Calculated properties

| Compound | Case | Functional | Remark | Frozen-geometry removal energy E_rem of neutral HfCl4 [eV] |
|---|---|---|---|---|
| non-crystalline HfO2 bearing 6.7 OH nm⁻², then with Cl in place of OH at 6.7 nm⁻² | recoil ejection of HfCl4 from the surface, outward kick normal to the surface on all of HfCl4 including shared ligands, 2 Hf-O and 4 Cl-Hf bonds to the surface, Hf 2.37 Å below the highest atom, A = 1.19 nm², T = 0 K | r2SCAN+rVV10 on r2SCAN geometries | not checked against measurements; a learned potential made the glass | 13.75 |